r2SCAN predicts that TaN (tantalum nitride) (space group P$\bar{6}$m2) (WC-type phase, hydrostatically compressed to 4 GPa, then stretched along [0001], other stresses kept at their preload values, stress and strain measured from the preloaded state) has a d(Ta–N) of the most stretched bond at tensile strain ε = 0% of 2.218 Å, a d(Ta–N) of the most stretched bond at tensile strain ε = 1% of 2.225 Å, a d(Ta–N) of the most stretched bond at tensile strain ε = 2.5% of 2.236 Å, a d(Ta–N) of the most stretched bond at tensile strain ε = 5% of 2.255 Å, a d(Ta–N) of the most stretched bond at tensile strain ε = 7.5% of 2.276 Å and a d(Ta–N) of the most stretched bond at tensile strain ε = 10% of 2.297 Å.